[PBEsol] Sc2GaAl3N6 [Cm], +0.5% uniaxial strain along [100]: conduction-band effective mass = 0.43 m_e
[LDA] copper indium bromide (CuInBr4) [C2/m], on the lattice of CuGaBr4 (remark: doubtful: the gap is so narrow that the bands may be inverted): conduction-band effective mass = 0.65 m_e